r2SCAN+rVV10 gives MeCHO adsorbed on amorphous HfO2 with 6.7 OH per nm² (not dissociated, surface concentration 0.84E14 cm-2) (remark: one small patch, and a learned potential made the glass; a bond of the surface opens) a total Bader charge summed over the adsorbate atoms, net of nuclear charge of -0.13 e and a vacuum level shift ΔE_vac due to adsorption of 0.19 eV.